DFT results

ScInSi2O7 (C2), Sb substituting for Si, 1 in 6 | SevenNet-l3i5 (machine-learned potential) | substitutional energy: 5.7 eV
orthorhombic ordered HfSi₀.₅Ge₀.₅O₄ (#71) | DFT-PBE (remark: doubtful: it includes the strain energy of another functional's geometry) | formation enthalpy: -2.7 eV/atom
tetragonal Ta₂NbRu₃ (#123), neutral missing tantalum atom, 24-atom supercell, elemental reference states | DFT-PBEsol | energy of formation: 2.0 eV
Si2N2O, (110) film, about 9 Å thick, with Sb for the outermost N | DFT-PBEsol | ionisation energy: 5.0 eV
monoclinic ordered Ga₀.₈Al₀.₂As (#8), neutral gallium on the arsenic site (site 1 of 5), 30-atom supercell, elemental reference states | PET-OMat-S (machine-learned potential) | energy of formation: 1.9 eV
MoTe₂, tellurium-site bismuth in a sheet, 1-in-24 replacement | DFT-PBE | work function: 4.7 eV
TiS₂, neutral missing sulfur atom in a sheet, supercell of 48 atoms | DFT-PBEsol | thickness between the outermost atoms: 3.020 Å | mean outward relaxation of the nearest neighbours around the defect: 0.379 Å | maximum displacement of a host atom from its unrelaxed position: 0.382 Å
C, substitutional lithium atom in a sheet, 2.08% Li-doped | r2SCAN+rVV10 (remark: doubtful: the moment doesn't fit the electron count, so bands are partly filled on this k-mesh) | total spin magnetic moment of the cell: 2 μ_B | highest spin magnetic moment among all atomic sites: 0.238 μ_B
tetragonal GdC₂, (110)-oriented surface, slab thickness = 10.4 Å | DFT-PBEsol (remark: not the ground state) | magnetization M: 2.3 μ_B/atom
cubic ZrNi₅ (#216), neutral missing zirconium atom, 24-atom cell, Zr-rich growth conditions | PET-OMat-S (machine-learned potential) | energy of formation: 5.4 eV
tetragonal SnS₂ (#122), (110)-oriented surface, slab thickness = 10.2 Å | HSE06@PBE | calculated energy band gap: 2.6 eV [experiment: bulk SnS2 (berndtite, P-3m1): band gap 2.1 eV]
Ag (Fm-3m), Au substituting for Ag, 1 in 27 | optB88-vdW (remark: doubtful: it includes the strain energy of another functional's geometry) | substitutional energy: -0.2 eV